Within optB88-vdW, a (001)-oriented surface of N1 Sc2 Zn1 in Cmcm, no. 63 (8.8 Å thin film) is found to have a density of states within about 0.2 eV of the Fermi level of 0.737 states/eV per atom.
The (010) surface of NaSnF2Cl in P21/m (9.9 Å film) was studied in DFT (PBEsol), where its electron affinity equals 1.98 eV.
Within DFT (r2SCAN), a (11-20)-oriented surface of Ag1 Cu2 Ni1 in R3m, no. 160 (6.6 Å thin film) is found to have a theoretical band gap of 0.00 eV.
Within DFT (PBEsol), a (001)-oriented surface of Ni5 Pt2 in I4/mmm, no. 139 (12.0 Å thin film) is found to have a magnetic moment of 0.55 μB/atom.
A (100)-oriented surface of Be1 Cd3 Te4 in I-42m, no. 121 (9.4 Å thin film) was studied in hybrid DFT (HSE06), where its theoretical smallest direct gap equals 1.393 eV.
Within DFT (PBEsol), a thin film exposing the (110) face of Cl3 Fr1 Tl1 (approximately 8 Å thick, with I on the outermost Cl sites) is found to have an electron affinity of 4.86 eV.
Bi_Zn (next to 4 S) in Cd1 S2 Se2 Zn3 in R3m, no. 160 (sublattice concentration 1/12) was studied in DFT (r2SCAN), where its lattice constant a equals 4.052 Å, its lattice constant c equals 39.48 Å, its mean distance from the doped site to its 4 nearest neighbours equals 2.784 Å and its change in volume per atom equals 3.760 %.
Within DFT (PBEsol), a (11-20)-oriented surface of B4 Ni1 in R-3m, no. 166 (5.8 Å thin film) is found to have a work function of 5.27 eV.
Within PET-MAD-S 1.6 (machine-learned potential), a (101)-oriented surface of Ga2 Hg1 Po4 in I-42m, no. 121 (5.5 Å thin film) is found to have a surface energy of 0.34 J/m2.
Bi1 O1 S1 in I4/mmm, no. 139 was studied in hybrid DFT (HSE06), where its theoretical widest gap near the Fermi level equals 1.102 eV and its theoretical gap between filled and empty levels equals 1.102 eV.
Within DFT (r2SCAN), a (100)-oriented surface of Al1 Ga2 Sb3 in Cmc2_1, no. 36 (19.4 Å thin film) is found to have an electron affinity of 3.77 eV.
A (110)-oriented surface of Al1 Cu2 Pt1 in F-43m, no. 216 (6.3 Å thin film) was studied in HSE12s, where its work function equals 4.78 eV.
Pb_Ir in Ir1 Sn1 in P-3m1, no. 164 (sublattice concentration 1/18) was studied in DFT (PBEsol) (remark: doubtful), where its substitution energy equals 1.67 eV.
Within r2SCAN+D3(BJ), Sb_Si in S1 Se1 Si1 in Cmmm, no. 65 (sublattice concentration 1/8) is found to have a net spin moment of the cell of 1 μB and a largest spin moment on one atom of 0.177 μB.
Au2BrI in P42cm was studied in DFT (LDA) (remark: doubtful: it includes the strain energy of another functional's geometry), where its formation energy equals -0.22 eV/atom.
Within hybrid DFT (HSE06), Cs4 O4 Ru1 in C2/m, no. 12 is found to have a largest spin moment on one atom of 1.153 μB.